Simulation summary

Within HSE06 hybrid DFT, a slab cut parallel to the (001) plane of RhSb (around 10 angstroms thick, outermost antimony swapped out for germanium) (remark: doubtful) is found to have a density of electronic states g(E) within roughly 0.2 eV on either side of the Fermi level of 0.351 states/eV per atom.

Within r2SCAN meta-GGA, arsenic-site tin in In3AgAs2Se2 (P-4m2) (1 of 8 replaced) is found to have a unit-cell edge length a of 4.293 Å, a c-axis lattice parameter of 12.46 Å, an average distance from the impurity site to the 4 nearest atoms of 2.761 Å and a ΔV/V (per-atom volumes) of 1.376 %.

MoVSe4 (P-6m2) was studied in rVV10, where its unit-cell edge length a equals 3.367 Å and its c-axis lattice parameter equals 12.96 Å.

Ge substituting for Sn in Sn2Zr3Se8 (C2/m) (1 in 4) was studied in r2SCAN meta-GGA, where its computed largest Eg near the Fermi energy equals 0.878 eV and its computed E_gap (HOMO-LUMO) equals 0.878 eV.

Within DFT (PBEsol), a (11-20)-oriented Sc2AsS surface (R-3m) (5.6 Å thick film) is found to have a workfunction of 3.74 eV.

InPd2Th2 (P4/mbm) was studied in PET-MAD-S 1.6 (machine-learned potential), where its Voigt–Reuss–Hill shear modulus equals 31.63 GPa, its Hill-averaged Young's modulus equals 86.27 GPa, its C11 equals 139.2 GPa, its C12 equals 84.02 GPa, its C13 equals 92.80 GPa and its C33 equals 133.1 GPa.

Within MACE-MPA-0 (machine-learned potential), PbSi4O9 (P-6c2) is found to have an E_form of -2.69 eV/atom.

Within DFT (PBEsol), Ga3Co2FeZr3 (P-62m) is found to have a net spin moment of 0.07 Bohr magnetons per atom.